| formula | space group | method | lowest optical phonon at the zone centre (negative if imaginary) [cm⁻¹] |
|---|---|---|---|
| hexagonal AgTi4SiN2 | P-6m2 | PET-OMat-S (machine-learned potential) | 74.28 |
| rhombohedral MoSeTe | R3m | vdW-DF-cx | 137.6 |